Calculated properties

We ran r²SCAN+rVV10 on the reaction Si-O + NH3 → Si-NH2 + H-O of one molecule with one Si-O bond in amorphous Hf2Si2O5N2 (at one 1.59 Å bond picked as typical, with the attacked Si bonded to 4 O, and the leaving O to 1 Si and 1 Hf at an angle of 129° to the bond, before the molecule comes) (remark: a learned potential made the glass) and found that its Bader charge of the attacked Si is 3.24 e and its Bader charge of the leaving O is -1.50 e.

When the reaction Si-F + H2S → Si-SH + HF of one molecule with one Si-F bond in FSG (SiOF) with 7 at.% F (modeled as Si₃₆F₈O₆₈) (at one 1.58 Å bond picked as typical, with the attacked Si bonded to F at 1.58, O at 1.60, O at 1.60 and O at 1.62 Å, and the leaving F to 1 Si, at the transition state) is calculated with r²SCAN+rVV10 (remark: the glass is a bond-switching model), the Bader charge of the attacked Si is 3.15 e, the Bader charge of the leaving F is -0.78 e, the Bader charge of the molecule's S is -0.44 e and the Bader charge of the transferred H is 0.50 e.

We ran r²SCAN+rVV10 on the reaction Si-CH3 + HBr → Si-Br + CH4 of one molecule with one Si-CH3 bond in porous organosilicate glass (SiCOH) with a CH3:Si ratio of 2:3 (Si₂₇C₁₈O₄₅H₅₄ model) (post-reaction structure, single representative site, starting from Si-C length 1.84 Å, attacked Si coordination 3 O + 1 C, leaving C coordination 3 H + 1 Si, angles at C of 110, 111 and 111 deg to the bond) (remark: the glass is a bond-switching model) and found that its Bader charge of the attacked Si is 3.15 e and its Bader charge of the molecule's Br is -0.71 e.